When SrCu₂S₂ (I4/mmm) is calculated with AM05, the electron band mass is 0.26 m_0.

We ran PBEsol on KLaRu2O6 (P4/mmm) and found that its V/N is 12 Å³ per atom.

When CoMo (Pm3̄m) is calculated with PW91, the net spin moment is 1.0 μ_B/atom.

When HfZr2TiO8 (P-42m) (-1.5% biaxial strain in the (001) plane) is calculated with PBE (remark: doubtful), the electron band mass is 2.32 m_0.

When KBeSb (P6₃mc) is calculated with PET-OMat-S (machine-learned potential), the E_form is -0.1 eV/atom.

We ran SCAN on TaNbC₂ (Pmm2) and found that its electronic DOS in a window of about ±0.2 eV centered on the Fermi energy is 0.764 states/eV per atom and its mean carrier speed at the Fermi energy is 3.729 10⁵ m/s.

When Pb₂SnMg₂S₅ (R3m) is calculated with PET-MAD-S 1.6 (machine-learned potential), the K0 is 62 GPa.

When Sr₃Sn₂O₇ (I4/mmm) is calculated with HSE06, the calculated direct gap Eg,dir is 4.385 eV.

When CuCoMnO₄ (Cmcm) is calculated with PBE+U, the net spin moment is 0.1 μ_B/atom.

We ran PBE on IrCu (P6̄m2) (+2.25% isotropic strain within the (0001) plane) (remark: doubtful) and found that its average in-plane normal stress (+ tensile, − compressive) is 9.722 GPa.

When Mg2Cd2S3Se (Cmmm) is calculated with PET-OMAD-S (machine-learned potential), the K0 is 74 GPa.

When sinoite (Si₂N₂O) (uniaxially strained by -1% along [100]) is calculated with GW (G₀W₀@PBE), the calculated direct gap Eg,dir is 7.044 eV.

When Hg₂MnAs₂O₉ (I4cm) is calculated with PBE+U, the V/N is 16 Å³ per atom.

We ran PBE on wurtzite GaAs and found that its polycrystalline shear modulus in the Voigt-Reuss-Hill approximation is 38.81 GPa, its E_Hill is 96.24 GPa, its elastic stiffness coefficient c11 is 119.3 GPa, its elastic stiffness coefficient c12 is 39.82 GPa and its elastic stiffness coefficient c13 is 25.02 GPa. In the lab, GaAs (F-43m) shows a shear modulus of 46.6 GPa. In the lab, GaAs (zincblende, F-43m) shows a Young's modulus of 120 GPa.

When LuRu3C (Pm-3m) (-1.2% biaxial strain in the (110) plane) is calculated with r2SCAN, the V/N is 14 Å³ per atom.

When LaMnMg₂ (P4/mmm) is calculated with PBEsol, the net spin moment is 0.9 μ_B/atom.